First-principles data

formula  case  functional  remark  Cl 2p3/2 binding energy (referenced to the vacuum level of the adsorbate-free surface, calibrated to one measured line) [eV]
hydroxylated α-Al2O3(0001) surface with 15.3 bridging OH groups per nm²  Cl atom (in ClZr; bonded to Zr) of the adsorbed product of the step O-H* + (O)2ZrCl2* → (O)3ZrCl* + HCl (earlier: ZrCl4 binds at O-H and loses Cl as HCl, then the grafted group loses Cl as HCl to another O-H), θ = 0.73 nm⁻²  r²SCAN ΔSCF on r²SCAN+rVV10 geometries  its lab check passed, but had no case like this; the product may have lower forms  202.83